DFT results

- amorphous SiO2 with 4.1×10¹⁴ OH/cm², reaction [C4H9O3P]H* + Mo(NtBu)2(NMe2)2 → [C4H9O3P]Mo(NtBu)2(NMe2)* + HNMe2 (Mo(NtBu)2(NMe2)2 = bis(tert-butylimido)bis(dimethylamido)molybdenum) at a full inhibitor layer of butylphosphonic acid (bound by BuPO3H2 + OH* → PC4H10O3* + H2O; 3.4 per nm²), in-plane cell area 1.45 nm²: rev-vdW-DF2//r²SCAN+rVV10 (remark: not checked against measurements; from a constrained structure, not a true saddle; one patch of a glass that a learned potential made; the slab has a lower form) transition-state energy (relative to the separated reactants) -0.86 eV
- monoclinic HfO2 (space group P21/c), Au_i, spin magnetic moments of 0 and 1 μB in charge states +1 and 0, respectively: DD-r²SCAN (remark: one charge is never the lowest (negative U); such values missed their lab check) vertical emission energy if radiative (electron capture at charge +1) 0.79 eV, vertical photoionization energy (electron release from charge 0) 3.26 eV
- bare ruthenium(0001), reaction SiMe3(NHSiMe3) → SiMe3* + NHSiMe3* (SiMe3(NHSiMe3) = hexamethyldisilazane), in-plane cell area 1.01 nm²: optB88-vdW//r²SCAN+rVV10 (remark: r2SCAN+rVV10 missed its lab check on barriers; from a constrained structure, not a true saddle) activation barrier (from the adsorbed state) 0.54 eV, transition-state energy (relative to the separated reactants) -0.34 eV
- Si2Cl6 adsorbed on β-Si3N4(0001) with 6.0 NH2 and 6.0 NH per nm², coverage 0.67 per nm², intact: rev-vdW-DF2//r²SCAN+rVV10 (remark: not checked against measurements) adsorption energy (negative if bound) -0.69 eV
- the gas-phase reaction Ir(EtCp)(CO)2 → Ir(EtCp)(CO) + CO: PBE0-D3(BJ) (remark: not checked against measurements; a ground state's spin is unsure) reaction enthalpy at 298 K 297.4 kJ/mol, reaction entropy at 298 K and 1 bar 171 J/(mol K)
- Si(111), with one F on each top Si atom, etch step (*Si)SiF3 + F(g) → *Si• + SiF4(g) (F• breaking the last Si-Si back bond; once the site has reacted with 2 F2), 1.15 nm² cell: RPBE//r²SCAN+rVV10 (remark: r2SCAN+rVV10 missed its lab check on barriers; an adsorbed atom starts beneath the surface; its electronic state is in doubt; no saddle was found; semilocal DFT tends to lower or remove radicals' barriers) overall barrier (largest rise from any state to a later one, desorption included) 0.00 eV
- a Si dangling bond (backed by three C) with Sb in place of the Si near the interface of SiO2 on the polar faces of 4H-SiC, 0.8 Å into the 4H-SiC from interface 1, the Si face, (0001), of 4H-SiC against SiO2: TASK (remark: one site in one model; one charge is only metastable; the same calculation in HSE06 missed its lab check) transition level above valence band of 4H-SiC (+2/+1) -0.71 eV
- reaction Ti(N(CH3)2)2(NH3)(Cp)* → Ti(N(CH3)2)2(Cp)* + NH3* on N/Ti-terminated TiN(100): optB88-vdW//rev-vdW-DF2 (remark: this method puts whole depositions too far uphill) reaction energy (each species adsorbed separately) -1.15 eV
- AlCu (space group C2/m), Ni_Al, Al sublattice 2d, lattice parameter β = 125°: RPBE (remark: not checked against measurements) formation energy relative to that of Ni's most stable site (extreme Cu-rich limit, where a native defect costs no energy) 0.63 eV, formation energy relative to that of Ni's most stable site (extreme Al-rich limit, where a native defect costs no energy) 1.43 eV, formation energy relative to that of Ni's most stable site (chemical potentials midway between their two extremes) 1.03 eV
- second transition state in the aqueous oxidation of the In-P bond of In(OH)2(H2O)-PH2 (a cluster model of InP) by HO2⁻, 3 further explicit waters, etchant at 1 mol/L, multistep oxidation; at this point: In-O forms: ωB97M-V/SMD//B3LYP-D4 In-P Wiberg bond order (bond to the leaving group) 0.66, intrinsic atomic orbital charge on the central In 1.34 e, intrinsic atomic orbital charge on the leaving P 0.84 e, In-O Wiberg bond order (forming bond) 0.08
- CH3NH* dissociation to CH3N* + H* on the (110) face of the γ phase of TiAl, Al-terminated: RPBE//rev-vdW-DF2 (remark: not checked against measurements) reaction energy (each species adsorbed separately) -0.21 eV
- amorphous In-Ga-Zn oxide (In:Ga:Zn = 2:2:1), hydroxyl's O at interstitial H (charge -1; with two electrons trapped on metals): LAK on r²SCAN geometries (remark: such values missed their lab check; a learned potential made the glass; some sites may ionize in a larger cell; some sites aren't minima in HSE06; some sites include a lasting rearrangement of the glass; most sites are probably less stable than at charge +1) size of the quadrupole coupling C_Q of ¹⁷O (mean over the 5 sites where it's bonded to 2 In and 1 Zn) 5.22 MHz, size of the quadrupole coupling C_Q of ¹⁷O (mean over the 6 sites where it's bonded to 3 In) 5.08 MHz, size of the quadrupole coupling C_Q of ¹⁷O (mean over the 4 sites where it's bonded to 1 In and 1 Ga) 6.15 MHz, size of the quadrupole coupling C_Q of ¹⁷O (mean over the 4 sites where it's bonded to 1 In, 1 Ga and 1 Zn) 5.62 MHz
- 4H-SiC (space group P63mc), Ga on Si's site next to interstitial O, 4H polytype, charge +1, Cs symmetry, local vibrational mode: the 2nd highest of 3, mostly of atoms other than the defect's O: r²SCAN (remark: may lie within the host's longitudinal optical band) share of the mode's kinetic energy (on a C 1.31 Å from the defect's O) 0.69, share of the mode's kinetic energy (on a nearby Si, the higher in share of 2 such) 0.10, share of the mode's kinetic energy (on a nearby Si, the lower in share of 2 such) 0.10
- InGaZnO4 in the amorphous state, In atom (bonded to 6 O; to 5 O without the defect; 3.92 Å from the defect) at an O vacancy (charge +2; the missing O was bonded to 2 Ga and 1 Zn; nearest metals Ga at 2.1 Å, Zn at 2.2 Å, Ga at 2.6 Å, Zn at 3.0 Å and In at 3.2 Å): r²SCAN (remark: such values missed their lab check, which had only other elements; a learned potential made the glass) quadrupole coupling C_Q of ¹¹⁵In 150 MHz, field-gradient asymmetry η 0.28
- NiMoP8 (space group P-31c), structure optimized with r2SCAN: GGA-PBEsol ballistic conductance per area (across the (0001) plane) 0.127 ×10¹⁵ S/m², ballistic conductance per area (across the (10-10) plane) 0.113 ×10¹⁵ S/m², ballistic conductance per area (across the (11-20) plane) 0.115 ×10¹⁵ S/m², ballistic conductance per area (across the (10-11) plane) 0.120 ×10¹⁵ S/m²
- Al3O3N in the amorphous state, one He atom, most stable site in a single supercell, center 2.18 Å from the nearest unperturbed host atom, shortest guest–host distance d(He–Al) = 2.20 Å, static: r²SCAN+rVV10 (remark: a learned potential made the glass) harmonic wavenumber of the guest with the glass held still (highest mode) 440 cm-1, harmonic wavenumber of the guest with the glass held still (2nd highest mode) 360 cm-1, harmonic wavenumber of the guest with the glass held still (3rd highest mode) 200 cm-1
- antipolar orthorhombic (Pbca) ZrO2 with N on 3.12% of the anion sites and compensating vacancies on 1.56% of the O sites, stress-free, Zr32O61N2 cell: r²SCAN+rVV10 mean Bader charge of Zr 2.67 e, mean Bader charge of O -1.35 e, mean Bader charge of N -1.68 e
- WSi2 film grown by thermal ALD from successive WBr5, SiCl4 and H2 exposures, in that order, on Si-terminated tetragonal-phase WSi2(112), doses: 10 Pa for 2 s then 100 Pa for 10 s then 100 Pa for 10 s, with 5 s purges: a mean-field microkinetic model on rev-vdW-DF2 (worse than guessing on published processes) (remark: this model missed its lab check; growth from the precursor alone may be false; some by-products' volatility is assumed; saturation is unsure, as dense layers rebuild the surface; etching; that may be false, as this functional puts deposition too far uphill) net Si growth per cycle (400 °C) -4.5 atoms/nm², net W growth per cycle (400 °C) -2.2 atoms/nm²
- unmodified (-111) face of monoclinic-phase ZrO2, etch step *ZrBr + HBr(g) → *ZrBr-Br + H (on 1 O) (HBr splitting its H-Br bond; once the site has reacted with 1 HBr), 1.33 nm² slab cell: r²SCAN+rVV10 (remark: other bonds change too; the product isn't quite the equation's) zero-point correction to the reaction energy (from the separated reactants to the product) 0.14 eV
- Ni/Si-terminated NiSi(111) with adsorbed CH3CHCHN(CH3)CH3: r²SCAN+rVV10//rev-vdW-DF2 (remark: the same calculation in rev-vdW-DF2 missed its lab check on binding energies) harmonic free energy of adsorption at 10 Pa (200 °C) -0.79 eV, harmonic free energy of adsorption at 10 Pa (300 °C) -0.47 eV, harmonic free energy of adsorption at 10 Pa (400 °C) -0.15 eV
- N on O's site in a stack of amorphous SiO2 between Mo(110) electrodes with 1.8 more O per nm², 8.9 Å from the electrode's outer plane at interface 1, in the amorphous SiO2, at a site bonded to 2 Si, 8.9×10¹³ per cm²: HSE (remark: one site in one model; includes a wider rearrangement of the stack; a lone defect's would differ; not checked against measurements) formation energy at the electrode's Fermi level (against N2 molecules and O2 molecules) 4.55 eV
- gas-phase reaction Ge(NMe2)4 → GeH(NMe2)3 + MeN=CH2: ωB97M-V//PBE0-D3(BJ) (remark: not checked against measurements) reaction enthalpy at 298 K 115.7 kJ/mol, Gibbs energy of reaction at 298 K and 1 bar 58 kJ/mol, Gibbs energy of reaction at 500 K and 1 bar 19 kJ/mol, Gibbs energy of reaction at 700 K and 1 bar -21 kJ/mol
- the gas-phase reaction Si(OMe)4 + H2O → Si(OH)(OMe)3 + MeOH: ωB97M-V//PBE0-D3(BJ) (remark: not checked against measurements) reaction enthalpy at 298 K 3.5 kJ/mol, Gibbs energy of reaction at 298 K and 1 bar -4 kJ/mol, Gibbs energy of reaction at 500 K and 1 bar -11 kJ/mol, Gibbs energy of reaction at 700 K and 1 bar -19 kJ/mol
- Cu (space group Fm-3m), B-C pair (interstitial B and interstitial C), 108-atom host supercell: r²SCAN (remark: not checked against measurements; the lone B has another site of nearly the same energy; only an order of magnitude, with no vibrational entropy) log10 of the equilibrium pairing constant (the pairs' concentration over the product of the lone atoms', all per host atom, in dilute solution at 100 °C) 5.2, log10 of the equilibrium pairing constant (the pairs' concentration over the product of the lone atoms', all per host atom, in dilute solution at 400 °C) 3.4
- Si0.5Ge0.5(100)-(2×1), with one H on each dimer atom, etch step (*Ge)2(*GeH)SiF + HF(g) → (*Ge)2SiF2 + *GeH2 (HF breaking the Si-Ge dimer bond), at a site where one Si atom starts bonded to F at 1.61, Ge at 2.38, Ge at 2.39, Ge at 2.45 Å, 1.22 nm² cell: transition-state theory on RPBE//r²SCAN+rVV10 (remark: r2SCAN+rVV10 missed its lab check on barriers; one random arrangement of the alloy) log10 of the rate of crossing the barrier in s⁻¹ (from the gas at 1 Torr, per free site, 25 °C) -18.8, log10 of the rate of crossing the barrier in s⁻¹ (from the gas at 1 Torr, per free site, 250 °C) -9.3, log10 of the rate of crossing the barrier in s⁻¹ (from the gas at 1 Torr, per free site, 600 °C) -4.2
- bare molybdenum(110), H2 adsorbed on a full inhibitor layer of 3-hexyne (bound by hexyne → C6H9* + ½ H2; 3.3 per nm²), cell footprint 1.54 nm², gas pressure set to 10 Pa: transition-state theory on r²SCAN+rVV10 (remark: this method missed its lab check on layers' densities and losses; the reference surface relaxed to a lower form) log10 of the equilibrium fractional coverage by the intact molecule, ignoring reactions (250 °C) -8.8
- Al2Ba3Ge2 (space group Immm), structure optimized with r2SCAN, axes chosen so that c > b > a: LAK ballistic conductance per area (across the (001) plane) 0.0454 ×10¹⁵ S/m², ballistic conductance per area (across the (100) plane) 0.226 ×10¹⁵ S/m², ballistic conductance per area (across the (010) plane) 0.155 ×10¹⁵ S/m², ballistic conductance per area (across the (110) plane) 0.212 ×10¹⁵ S/m², ballistic conductance per area (across the (101) plane) 0.221 ×10¹⁵ S/m², ballistic conductance per area (across the (011) plane) 0.151 ×10¹⁵ S/m²
- disordered RuO2 adlayer on Ru(0001) with surface OH coverage of 3.8 per nm² (model of native RuOx on Ru), tricarbonyl(trimethylenemethane)ruthenium adsorbed on a full inhibitor layer of (dimethylamino)trimethylsilane (bound by SiMe3(NMe2) + H* → SiC3H9* + C2H7N; 2.5 per nm²), in-plane cell area 1.57 nm²: rev-vdW-DF2//r²SCAN+rVV10 (remark: not checked against measurements; its electronic state is in doubt; one patch of a glass that a learned potential made) molecular adsorption energy (negative if bound) -0.43 eV
- bare Ir(111), Hf atom (bonded to 4 N, and to 2 Ir of the surface) of intact adsorbed Hf(NMe2)4, coverage 0.98 per nm²: PBEsol ΔSCF on r²SCAN+rVV10 geometries (remark: its lab check passed, but had no case like this; its calibration, in a metal, may not carry over; less sure for a transition metal in a compound) core-level Hf 4f7/2 binding energy (from the Fermi level, calibrated to one measured line) 14.87 eV
- polar orthorhombic (Pca21) Hf0.5Zr0.5O2 with Ga on 3.12% of the cation sites and Ta on 3.12% of the cation sites, zero external stress, one special quasi-random Hf15Zr15GaTaO64 cell, domain-wall-free switching with interchange of the spacer and polar layers: r²SCAN+rVV10 (remark: another path to the same state is lower) volume per cation site (at the transition state) 35.50 Å³, theoretical band gap (at the transition state) 4.65 eV
- reaction P(NH2)3(g) + e⁻ → P(NH2)2⁻(g) + NH2(g): B2GP-PLYP-D3(BJ)//ωB97X-D3(BJ) (remark: not checked against measurements) thermochemical threshold energy at 0 K 3.19 eV
- gas-phase reaction P(NiPr2)3 → P(NiPr2)2 + NiPr2: a collision-limit estimate on ωB97M(2)//PBE0-D3(BJ) (remark: not checked against measurements) log10 of an upper bound on the high-pressure rate constant in s⁻¹ (200 °C) -4.9, log10 of an upper bound on the high-pressure rate constant in s⁻¹ (300 °C) -0.2, log10 of an upper bound on the high-pressure rate constant in s⁻¹ (400 °C) 3.1